First-principles data

Crystal, System, Method, Mean Bader net atomic charge on gadolinium [e], Mean Bader net atomic charge on hafnium [e], Mean Bader net atomic charge on oxygen [e]
"vacancy-compensated Gd-doped Pca2₁ HfO₂, Gd on 6.25% of cation sites and vacancies on 1.56% of O sites", "epitaxial constraint: polar phase (111), biaxial strain -2%, orientation of lowest energy for this phase, 1 SQS, Hf₃₀Gd₂O₆₃", r2SCAN+rVV10, 2.19, 2.72, -1.36